First-principles data

We ran PBEsol ΔSCF on HSE06 geometries on a Si atom (bonded to 3 O at 1.62 to 1.64 Å and 1 Si at 2.53 Å; 1.2 Å from the defect's centre; 3.2 Å into the amorphous SiO2 from the interface) at an O vacancy (charge 0; 2.5 Å into the amorphous SiO2 from the interface) in a stack of SiO2 on Si(001) (model 2) (remark: atoms' shifts narrowly missed their lab check; one small model of the interface; the frozen core made Si's shifts 12% too large in test molecules) and found that its Si 2p binding energy shift with respect to the same atom without the defect is -0.60 eV, its initial-state component of the Si 2p CLS vs. the same atom in the defect-free cell is -0.05 eV and its Si 2p chemical shift due to final-state effects, relative to the same atom in the defect-free system is -0.55 eV.